| formula | symmetry | case | theory | result |
|---|---|---|---|---|
| HfTiCu | I4mm | +3% uniaxial strain along [100], other dimensions held | HSE06 hybrid DFT | theoretical E_gap 0.00 eV |
| ZnIn2Cl4 | C2/m | - | rVV10 | mean atomic volume 26.0 Å^3/atom |
| PdTl₂F₆ | Fm-3m | -1.5% uniaxial strain along [110] | r2SCAN meta-GGA | E_strain 0.254 meV atom⁻¹; uniaxial stress (+ tensile, − compressive) -0.321 GPa |
| PtAu₂ | P-3m1 | - | HISS | electronic density of states near the Fermi level (within about 0.2 eV) 0.302 states/eV per atom; average vF 11.10 10⁵ m/s |